Calculated properties

crystal  case  method  remark  result
5-layer WS$_{2}$ with AbA BaB AcA BaB AbA stacking  site letters run upward through the stack, cations lowercase and anions uppercase  r2SCAN+rVV10  -  interplanar spacing across the van der Waals gap between layers 1 and 2 from the bottom 3.135 Å; interplanar spacing across the van der Waals gap between layers 2 and 3 from the bottom 3.118 Å; interplanar spacing across the van der Waals gap between layers 3 and 4 from the bottom 3.118 Å; interplanar spacing across the van der Waals gap between layers 4 and 5 from the bottom 3.135 Å
stack of MoSe2, WSe2 and WSe2 (bottom to top) in AbA BcB AbA stacking  stacking sequence read from the bottom up, capital letters denote anions, lattice-matched by strain  rev-vdW-DF2  not checked against measurements  interplanar spacing across the van der Waals gap between layers 1 and 2 from the bottom 3.170 Å; interplanar spacing across the van der Waals gap between layers 2 and 3 from the bottom 3.183 Å
a 4-layer stack of WSe2 in AbA CaC AbA BaB stacking  sites lettered from the bottom, anions in capitals  LDA  not checked against measurements  interplanar spacing across the van der Waals gap between layers 1 and 2 from the bottom 3.083 Å; interplanar spacing across the van der Waals gap between layers 2 and 3 from the bottom 3.090 Å; interplanar spacing across the van der Waals gap between layers 3 and 4 from the bottom 3.064 Å
5-layer stack of MoS2 in AbA BaB CbC BaB AbA stacking  site letters run upward through the stack, cations lowercase and anions uppercase  optB86b-vdW  not checked against measurements  interplanar spacing across the van der Waals gap between layers 1 and 2 from the bottom 3.059 Å; interplanar spacing across the van der Waals gap between layers 2 and 3 from the bottom 3.038 Å; interplanar spacing across the van der Waals gap between layers 3 and 4 from the bottom 3.038 Å; interplanar spacing across the van der Waals gap between layers 4 and 5 from the bottom 3.059 Å
3-layer stack of GaS in AbbA CaaC AbbA stacking  site letters run upward through the stack, cations lowercase and anions uppercase  rev-vdW-DF2  not checked against measurements  interplanar spacing across the van der Waals gap between layers 1 and 2 from the bottom 3.130 Å; interplanar spacing across the van der Waals gap between layers 2 and 3 from the bottom 3.130 Å
a stack of α-In2Se3 (fourfold side down), α-In2Se3 (fourfold side up) and α-In2Se3 (fourfold side down) (bottom to top) in AbBcA CbAaC BcCaB stacking  sites lettered from the bottom, anions in capitals  LDA  not checked against measurements  interplanar spacing across the van der Waals gap between layers 1 and 2 from the bottom 2.786 Å; interplanar spacing across the van der Waals gap between layers 2 and 3 from the bottom 2.890 Å
3L-MoSe$_{2}$ with AbA/BaB/AbA stacking order  site letters run upward through the stack, cations lowercase and anions uppercase  optB86b-vdW  not checked against measurements  interplanar spacing across the van der Waals gap between layers 1 and 2 from the bottom 3.174 Å; interplanar spacing across the van der Waals gap between layers 2 and 3 from the bottom 3.174 Å
a 3-layer stack of BN in Ab Ca Ac stacking  sites lettered from the bottom, anions in capitals  rev-vdW-DF2  not checked against measurements  interplanar spacing across the van der Waals gap between layers 1 and 2 from the bottom 3.270 Å; interplanar spacing across the van der Waals gap between layers 2 and 3 from the bottom 3.286 Å